AgSeTl [Pnma], electron transport | r²SCAN + spin-orbit coupling (remark: The undoped crystal's own electrons and holes change the coefficient by 10 μV/K or more up to 10¹⁹ per cm³ at 900 K, and the second set's often at heavier doping and lower temperature too. Those values hang on the gap, and on giving electrons and holes the same relaxation time. r2SCAN usually makes a gap too narrow. HSE06 gives these bands a gap of 0.99 eV) | Seebeck coefficient at 600 K (doping 1e+18 per cm³) -550 μV/K | Seebeck coefficient at 600 K (doping 1e+19 per cm³) -356 μV/K | Seebeck coefficient at 600 K (doping 1e+20 per cm³) -180 μV/K | Seebeck coefficient at 600 K (doping 1e+21 per cm³) -80 μV/K
Cs2I6O18Sn [R-3], at 300 K | r2SCAN | frequency below which heat is carried in 100 nm grains (50%) 34 cm-1 | frequency below which heat is carried in 100 nm grains (90%) 160 cm-1